Task: estimate the BEEF-vdW result for MnTiO4 (P21/c, No. 14) (+2% (001) biaxial strain).
Answer: net magnetization 0.00 μ_B/atom

Q: What does r2SCAN give for Pt2NiGa (P4/mmm)?
A: The net magnetization is 0.22 μ_B/atom.